crystal	space group	system	method	remark	surface energy [J/m²]
BeTlCl3(1 1 0)	#12	film 6.8 angstroms in thickness	DFT-r2SCAN	-	0.14
FeCoPtNi(1 0 0)	#119	film 5.5 angstroms in thickness	r2SCAN+rVV10	doubtful: it includes the strain energy of another functional's geometry	2.75